According to r2SCAN with HSE06 band edges, a Th-on-Rb antisite (ThRb) in Mo4 O16 Rb4 Th1 (space group C2/c) (site 8f at 0.11 0.25 0.21) (remark: further charges may be stable) has a transition level above valence band (+3/+2) of 3.61 eV, a transition level below conduction band (+3/+2) of 1.54 eV, a transition level above valence band (+2/+1) of 3.76 eV, a transition level below conduction band (+2/+1) of 1.38 eV, a transition level above valence band (+1/0) of 4.33 eV and a transition level below conduction band (+1/0) of 0.82 eV.